{"compound": "GaPd2Y", "space_group": "Pnma, no. 62", "system": "(1 0 0) facet, 10.9 Å thin film", "method": "WC", "D(E) averaged from about 0.2 eV below to about 0.2 eV above E_F [states/eV per atom]": 0.629}
{"compound": "Al4PdRu3", "space_group": "Pmmm, no. 47", "system": "neutral vacant Al site (VAl) (next to 6 Al, 2 Pd and 6 Ru), cell size N_atoms = 32", "method": "DFT-r2SCAN", "D(E) averaged from about 0.4 eV below to about 0.4 eV above E_F [states/eV per atom]": 0.607}
{"compound": "W2Ru3Ni", "space_group": "P1", "method": "DFT-HSE06", "average volume per atom [Å³ per atom]": 13.8}
{"compound": "Cr2LaSi2C", "space_group": "P4/mmm, no. 123", "system": "neutral vacant La site (VLa), cell size N_atoms = 24", "method": "DFT-PBEsol", "D(E) averaged from about 0.4 eV below to about 0.4 eV above E_F [states/eV per atom]": 0.693, "spin polarization around the Fermi energy [%]": 5.59, "M_tot per cell [Bohr magnetons]": 3.697, "maximum local spin moment [Bohr magnetons]": 0.466}
{"compound": "Nb2W2S7Se", "space_group": "P1", "method": "r2SCAN+D3(BJ)-ATM", "D(E) averaged from about 0.4 eV below to about 0.4 eV above E_F [states/eV per atom]": 0.457}
{"compound": "ZnCd5S3Te3", "space_group": "Cm, no. 8", "system": "neutral antisite S on the Te sublattice (STe) (site 3 of 3), 36-site supercell, all Δμ = 0 relative to the elemental phases", "method": "DFT-PBEsol", "formation energy E_f [eV]": -0.45}
{"compound": "CaPt2AlGe", "space_group": "P4/nmm", "system": "neutral Ca-on-Al antisite, 30-atom cell, from the pure elements", "method": "N12", "remark": "doubtful: it includes the strain energy of another functional's geometry", "formation energy E_f [eV]": 1.41}
{"compound": "AgPd6Hf", "space_group": "P4/mmm, no. 123", "system": "Au incorporated on the Pd sublattice (AuPd) (next to 4 Ag and 8 Pd), 1 in every 24 substituted", "method": "DFT-PBEsol", "D(E) averaged from about 0.4 eV below to about 0.4 eV above E_F [states/eV per atom]": 0.760}
{"compound": "PtSnS2Te2", "space_group": "Pm, no. 6", "method": "rVV10", "D(E) averaged from about 0.4 eV below to about 0.4 eV above E_F [states/eV per atom]": 0.284}
{"compound": "HfTa2N", "space_group": "P4/nmm", "system": "(100) surface, 8.1 Å film", "method": "DFT-HSE06", "remark": "doubtful", "D(E) averaged from about 0.2 eV below to about 0.2 eV above E_F [states/eV per atom]": 0.511}
{"compound": "CoMnGe", "space_group": "P6_3/mmc, no. 194", "system": "Rh incorporated on the Co sublattice (RhCo), 1 in every 12 substituted", "method": "DFT-HSE06", "remark": "doubtful: it includes the strain energy of another functional's geometry", "substitution energy E_sub [eV]": -1.42}
{"compound": "CuPt3Ba2", "space_group": "R-3m, no. 166", "method": "DFT-PBEsol", "B_0 [GPa]": 107}
{"compound": "AuPb3", "space_group": "I-42m", "system": "(100) surface, 9.0 Å film", "method": "DFT-HSE06", "work function [eV]": 3.81}
{"compound": "δ′-dititanium nitride", "space_group": "I4_1/amd, no. 141", "system": "Cd incorporated on the Ti sublattice (CdTi), 1 in every 20 substituted", "method": "DFT-PBEsol", "substitution energy E_sub [eV]": 3.67}
{"compound": "Sr2Ag2NiO2Se2", "space_group": "I4/mmm", "system": "(100) surface, 4.0 Å film", "method": "HISS", "remark": "doubtful: it includes the strain energy of another functional's geometry", "surface energy σ [J/m2]": 0.92}
{"compound": "AlAuV4C2", "space_group": "P-6m2, no. 187", "system": "(11-20) facet, 5.8 Å thin film", "method": "DFT-HSE06", "work function [eV]": 4.02}
{"compound": "ordered Sr0.5Ca0.5Si2", "space_group": "P-3m1, no. 164", "system": "Cd incorporated on the Ca sublattice (CdCa), 1 in every 4 substituted", "method": "DFT-r2SCAN", "unit-cell edge length a [Å]": 3.904, "unit-cell edge length c [Å]": 10.20, "average distance from the dopant site to its 6 nearest neighbors [Å]": 2.999, "relative change in volume per atom [%]": 0.141}
{"compound": "AgPt2Te3", "space_group": "P-3m1, no. 164", "system": "neutral antisite Te on the Pt sublattice (TePt) (next to 2 Ag and 4 Te), cell size N_atoms = 36", "method": "DFT-PBEsol", "D(E) averaged from about 0.4 eV below to about 0.4 eV above E_F [states/eV per atom]": 0.309}
{"compound": "TiNb2As", "space_group": "P1", "system": "neutral Nb vacancy (14-fold site), 32-atom cell, from the pure elements", "method": "optB88-vdW", "remark": "doubtful: it includes the strain energy of another functional's geometry", "formation energy E_f [eV]": 2.58}
{"compound": "CuCaO2", "space_group": "Cmmm, no. 65", "system": "neutral vacant Ca site (VCa), cell size N_atoms = 32", "method": "DFT (LDA)", "D(E) averaged from about 0.4 eV below to about 0.4 eV above E_F [states/eV per atom]": 0.630}
{"compound": "ordered GaAs0.75Sb0.25", "space_group": "Pmm2, no. 25", "system": "neutral vacant As site (VAs) (site 1 of 2), cell size N_atoms = 32", "method": "DFT-HSE06", "calculated widest gap in the density of states around E_F [eV]": 0.509, "calculated HOMO-LUMO gap [eV]": 0.000, "measured": "GaAs0.75Sb0.25 (alloy, F-43m): band gap 1.08 eV (film, 300 K, photoemission)"}
{"compound": "GaPS3Se", "space_group": "P1", "method": "DFT-r2SCAN", "average volume per atom [Å³ per atom]": 23.8}
{"compound": "Zr5Pb3As", "space_group": "P63/mcm", "system": "Sb substituting for As, 1 in 4", "method": "DFT-r2SCAN", "substitution energy E_sub [eV]": 1.57}
{"compound": "Zn4Pt2La3", "space_group": "C2/m, no. 12", "system": "neutral interstitial La (La(i)), 27-site supercell, all Δμ = 0 relative to the elemental phases", "method": "MACE-MPA-0 (machine-learned potential)", "formation energy E_f [eV]": 1.32}
{"compound": "ZnCaBaS3", "space_group": "Cmcm, no. 63", "system": "neutral vacant S site (VS) (5-fold site), 36-site supercell, all Δμ = 0 relative to the elemental phases", "method": "DFT-PBEsol", "formation energy E_f [eV]": 3.25}
{"compound": "Sr2In3", "space_group": "Fdd2", "system": "neutral In vacancy (10-fold site), 30-atom cell", "method": "DFT-PBEsol", "D(E) averaged from about 0.4 eV below to about 0.4 eV above E_F [states/eV per atom]": 0.587}
{"compound": "ZnBeTeS", "space_group": "Cm, no. 8", "method": "DFT-PBEsol", "mean bond length at the Te site for 4-fold coordination [Å]": 2.505, "mean bond length at the S site for 4-fold coordination [Å]": 2.260}
{"compound": "Al4AgNiCo2", "space_group": "C2/m, no. 12", "method": "MS1", "D(E) averaged from about 0.4 eV below to about 0.4 eV above E_F [states/eV per atom]": 0.438}
{"compound": "Ga2IrSc", "space_group": "Cmcm, no. 63", "system": "(1 1 0) facet, 11.5 Å thin film", "method": "DFT-r2SCAN", "average nearest-neighbor distance [Å]": 2.539, "slab thickness between the outermost nuclei [Å]": 10.21, "shortest interatomic distance [Å]": 2.476}
{"compound": "NbCs2OCl5", "space_group": "I4mm, no. 107", "system": "neutral vacant Cs site (VCs), cell size N_atoms = 36", "method": "DFT-r2SCAN", "M_tot per cell [Bohr magnetons]": 1, "maximum local spin moment [Bohr magnetons]": 0.218}
{"compound": "dipalladium silicide", "space_group": "P31m, no. 157", "system": "Sb incorporated on the Pd sublattice (SbPd) (4-fold site), 1 in every 18 substituted", "method": "DFT-HSE06", "D(E) averaged from about 0.4 eV below to about 0.4 eV above E_F [states/eV per atom]": 0.204}
{"compound": "PdRuZr4", "space_group": "P4/mmm, no. 123", "system": "neutral vacant Ru site (VRu), cell size N_atoms = 24", "method": "PBEsol+DMFT", "largest lasting magnetic moment of any d shell in the paramagnetic regime [Bohr magnetons]": 0.078, "maximum short-time (τ = 0) d-shell moment [Bohr magnetons]": 1.485}